First-principles data

Q: What does DFT (r2SCAN) give for IrFe$_3$Ti$_2$ (#194)?
A: The crystallographic density D$_x$ is 9.08 g/cm3, the energy above the lowest-energy combination of other phases is 94 meV/atom, the cohesive energy E$_c$ is 5.43 eV per atom and the Fermi-level density of states is 0.91 per eV per atom.

Q: What does DFT (r2SCAN) give for Ti3VGa2N2 (P3m1)?
A: The crystallographic density D$_x$ is 5.97 g/cm3, the energy above the lowest-energy combination of other phases is 24 meV/atom, the cohesive energy E$_c$ is 5.46 eV per atom and the Fermi-level density of states is 0.38 per eV per atom.

Task: estimate the r²SCAN+rVV10 result for Ag$_7$Ba$_8$KTe$_8$F$_8$ (#119).
Answer: crystallographic density D$_x$ 6.28 g/cm3, energy above the lowest-energy combination of other phases 33 meV/atom and cohesive energy E$_c$ 4.33 eV per atom

Task: estimate the DFT (r2SCAN) result for Zr$_4$YN$_5$ (#71).
Answer: crystallographic density D$_x$ 6.97 g/cm3, energy above the lowest-energy combination of other phases 29 meV/atom, cohesive energy E$_c$ 7.02 eV per atom and Fermi-level density of states 0.29 per eV per atom